DFT results

- amorphous Al2O3 with 7.2 F/nm², reaction Al* + 3 F* + 2 pyridine(g) → Al vacancy + AlF3(py)2(g) (py = pyridine) at a top Al atom (originally bonded to 2 O and 2 F), 1.11 nm² surface cell: HSE06-D3(BJ)//r2SCAN+rVV10 (remark: not checked against measurements; one patch of a glass that a learned potential made; the surface is metastable, as it has a lower form) ΔE_rxn per atom removed (overall reaction) 0.48 eV
- HfF4(100) slab, reaction Hf* + 4 F* + 2 HCl(g) → Hf vacancy + HfF2Cl2(g) + 2 HF(g) at a top Hf atom (originally bonded to 6 F), 1.52 nm² surface cell: r2SCAN+rVV10 (remark: this method missed its lab check on which materials etch) ΔE_rxn per atom removed (overall reaction) 4.01 eV
- AlF3/α-AlF3(01-12) with one AlF3 unit added, reaction Al* + 3 F* + HCOOH(g) → AlF2(HCOO)(g) + HF(g) at the added Al atom (originally bonded to 5 F), 1.92 nm² surface cell: HSE06-D3(BJ)//r2SCAN+rVV10 (remark: r2SCAN+rVV10 missed its lab check on which materials etch) ΔE_rxn per atom removed (overall reaction) 2.85 eV
- chlorinated monoclinic HfO2(-111), with 9.2 Cl per nm², reaction Hf* + 4 Cl* + 2 Htfac(g) → Hf vacancy + HfCl2(tfac)2(g) + 2 HCl(g) (tfac = trifluoroacetylacetonate) at a top Hf atom (originally bonded to 4 O and 3 Cl), 1.31 nm² cell: rev-vdW-DF2//r2SCAN+rVV10 (remark: r2SCAN+rVV10 missed its lab check on which materials etch; includes the strain of a crowded layer; may include a rearrangement of the surface) ΔE_rxn per atom removed (overall reaction) 0.07 eV